H4LiNa3Se4 (P2); PBEsol; static k value: 5.6
BeCdS4Zn2 (Cm); r²SCAN+D4; static k value: 8.7
strontium zinc oxide (R-3m); PBEsol; static k value: 6.9
Ga2O6Sr3 (I4/mmm); PBEsol; static k value: 17.1
Br2InRb (C2/c); PBEsol; static k value: 14.5
Cu2Al2S3Te (C2); PBEsol (remark: doubtful); static k value: 9.9
Li3Lu3SSe5 (Cm); PBEsol; static k value: 18.7
SrUO4 (R-3m); PBEsol; static k value: 20.1
PbCd3Se4 (I-42m); PBEsol; static k value: 11.5
HgS2Zn (I-42d); PBEsol (remark: doubtful); static k value: 15.3
Ca6O8Ti (Fm-3m); PBEsol; static k value: 16.2
magnesium orthogermanate (R-3); PBEsol; static k value: 6.2